The (10-10) surface of wurtzite BP in P63mc (13.8 Å film) was studied in r2SCAN+D4, where its ionisation energy equals 5.1 eV.
Within optPBE-vdW, the (11-20) surface of ZnCd₃STe₃ in #160 (8.8 Å film) is found to have an ionisation energy of 5.6 eV.
Within r2SCAN, a sheet of CrOCl in Pmmn (2 layers) is found to have an ionisation energy of 6.4 eV.
Within r2SCAN, the (110) surface of ordered PbS₀.₅Se₀.₅ in #141 (4.2 Å film) is found to have an ionisation energy of 5.0 eV.
Within PBEsol, the (001) surface of scheelite-type MoCaO₄ in #88 (11.3 Å film) is found to have an ionisation energy of 7.4 eV.
A slab cut parallel to the (010) plane of ZnBeS₂ (about 12 Å thick ({10-10} on the underlying hexagonal axes), with Se for the outermost S) was studied in PBEsol, where its ionisation energy equals 5.6 eV.
Within r2SCAN, a slab cut parallel to the (11-20) plane of ordered Hg₀.₅Zn₀.₅S (about 8 Å thick (on the ordered crystal's own axes)) is found to have an ionisation energy of 6.1 eV.
Within TASK, the (100) surface of Al₃PAs₂ in #36 (11.9 Å film) is found to have an ionisation energy of 6.0 eV.